Calculated properties

gas-phase reaction AlMe2(StBu) → AlMe2(SH) + Me2C=CH2 by CCSD(T)//PBE0-D3(BJ) (remark: not checked against measurements) -> one-step activation enthalpy at 298 K 240.5 kJ/mol
oxidative addition reaction MoCl4 + CH3OH → MoH(CH3O)Cl4 in the gas phase by PBE0-D3(BJ)//ωB97X-D3(BJ) (remark: the same calculation in ωB97M-V missed its lab check on activation energies) -> activation enthalpy at 298 K relative to the separated reactants on the singlet surface 191.4 kJ/mol